{"formula": "intermetallic Sr3In3Sn8", "sg": "No. 71", "xc": "r2SCAN meta-GGA", "average QTAIM atomic volume of Sr [Å^3]": 22.1, "average QTAIM atomic volume of In [Å^3]": 28.5, "average QTAIM atomic volume of Sn [Å^3]": 33.8}